DFT (r2SCAN) predicts that HfZrCdC in Amm2 (1 + 1 superlattice) has a ρ of 9.406 g/cm³, an average nearest-neighbor distance of 2.396 Å, a cell parameter a of 4.640 Å, a cell length b of 3.292 Å, a c-axis lattice parameter of 18.22 Å and a mean nearest-neighbour (NN) distance of zirconium for a coordination number of 2 of 2.274 Å.
DFT-PBEsol predicts that Mn6CoNi in P-6m2 (1/1 superlattice) has a net magnetization of 0.04 μB per atom.